[SCAN] t-HfO2 (remark: doubtful: it includes the strain energy of another functional's geometry): total-energy difference E − E_P21/c = 49.86 meV per atom